First-principles data

Zr4FeGa (P4/mcc), (110) surface, 9.1 Å film / HSE06 (remark: doubtful: it includes the strain energy of another functional's geometry) / surface energy σ: 1.5 J/m2
LaYCu2 (Fm-3m), (110)-oriented surface, 12.4 Å film / r2SCAN / surface energy σ: 1.0 J/m2
YNi2CuGa4 (R-3m), (11-20)-oriented surface, 8.1 Å film / PET-OMat-S (machine-learned potential) / surface energy σ: 1.1 J/m2
Ca5Ag (P4/mmm), (110) surface, 8.0 Å film / r2SCAN / surface energy σ: 0.5 J/m2
B4PAsSb2 (R3m), (11-20) surface, 5.2 Å film / HISS (remark: doubtful: it includes the strain energy of another functional's geometry) / surface energy σ: 1.5 J/m2
TiMo3 (Cmmm), (010) surface, 6.7 Å film / EAM (force field) / surface energy σ: 2.0 J/m2
TiTaW2 (Imm2), (010)-oriented surface, 9.0 Å film / EAM (force field) / surface energy σ: 2.0 J/m2
Ir3CuZn4 (I4/mmm), (100)-oriented surface, 6.3 Å film / HSE06 (remark: doubtful: it includes the strain energy of another functional's geometry) / surface energy σ: 1.8 J/m2
VNiGe (Pnma), (001)-oriented surface, 10.5 Å film / LDA (VWN) (remark: doubtful: it includes the strain energy of another functional's geometry) / surface energy σ: 2.4 J/m2
Ti3VCN3 (R3m), (11-20)-oriented surface, 5.9 Å film / PET-OMAD-S (machine-learned potential) / surface energy σ: 3.1 J/m2
Ba4Rh2AuZn (P-6m2), (11-20)-oriented surface, 6.8 Å film / HSE06 (remark: doubtful: it includes the strain energy of another functional's geometry) / surface energy σ: 0.5 J/m2
Hf2MoPd (P4/mmm), (110) surface, 9.3 Å film / vdW-DF-cx (remark: doubtful: it includes the strain energy of another functional's geometry) / surface energy σ: 2.5 J/m2
Ta3MoGa2C2 (P3m1), (11-20)-oriented surface, 4.6 Å film / vdW-DF3-opt1 (remark: doubtful: it includes the strain energy of another functional's geometry) / surface energy σ: 2.8 J/m2
TiIr4Al5 (P4/mmm), (110)-oriented surface, 6.2 Å film / HSE06 (remark: doubtful: it includes the strain energy of another functional's geometry) / surface energy σ: 2.3 J/m2
ordered Cd0.5Hg0.5S (P-4m2), (100)-oriented surface, 18.6 Å film / PBEsol / surface energy σ: 0.3 J/m2
Ti2MoAu (P4/mmm), (110) surface, 4.5 Å film / mBEEF (remark: doubtful: it includes the strain energy of another functional's geometry) / surface energy σ: 1.9 J/m2
Pt2Pd4In (C2/m), (100)-oriented surface, 8.6 Å film / mBEEF (remark: doubtful: it includes the strain energy of another functional's geometry) / surface energy σ: 1.7 J/m2
Fe4CoGa2 (R-3m), (0001)-oriented surface, 17.4 Å film / HSE06 (remark: doubtful: it includes the strain energy of another functional's geometry) / surface energy σ: 2.4 J/m2
Nb4RhPt3 (P4/mmm), (110)-oriented surface, 5.9 Å film / HSE06 (remark: doubtful: it includes the strain energy of another functional's geometry) / surface energy σ: 2.6 J/m2
Cs2SnHg2Te4 (C2/m), (010)-oriented surface, 7.0 Å film / PBEsol / surface energy σ: 0.2 J/m2
MgHgI2 (R-3m), (11-20) surface, 12.3 Å film / AM05 (remark: doubtful: it includes the strain energy of another functional's geometry) / surface energy σ: 0.1 J/m2
Co2NiAl5 (I4mm), (100)-oriented surface, 7.9 Å film / r2SCAN+rVV10 / surface energy σ: 1.8 J/m2
MgSc2Mn (P4/mmm), (110) surface, 6.7 Å film / HSE06 (remark: doubtful: it includes the strain energy of another functional's geometry) / surface energy σ: 0.9 J/m2
AgCuSn (F-43m), (110)-oriented surface, 4.3 Å film / PET-MAD-S 1.6 (machine-learned potential) / surface energy σ: 0.9 J/m2
Ir3PtAl4 (P4/mmm), (110)-oriented surface, 4.1 Å film / PET-MAD-S 1.6 (machine-learned potential) / surface energy σ: 2.2 J/m2
SnGe4S2Se3 (R3m), (11-20)-oriented surface, 7.8 Å film / r2SCAN-L (remark: doubtful: it includes the strain energy of another functional's geometry) / surface energy σ: 0.1 J/m2
V3Ir (Fm-3m), (110) surface, 4.2 Å film / GAM (remark: doubtful: it includes the strain energy of another functional's geometry) / surface energy σ: 3.0 J/m2
HfCuGe2 (P4/nmm), (101) surface, 10.4 Å film / PET-OMat-S (machine-learned potential) / surface energy σ: 1.4 J/m2
La2Pd2Cu (Immm), (100)-oriented surface, 9.1 Å film / PBEsol / surface energy σ: 1.2 J/m2
K2CdSnS4 (I-4), (100) surface, 7.2 Å film / PBEsol / surface energy σ: 0.2 J/m2
Ba6Mg5Ag (Cmmm), (100)-oriented surface, 9.0 Å film / PET-OMAD-S (machine-learned potential) / surface energy σ: 0.3 J/m2
PtSbSe (P3m1), (11-20) surface, 15.5 Å film / HSE06 (remark: doubtful: it includes the strain energy of another functional's geometry) / surface energy σ: 0.7 J/m2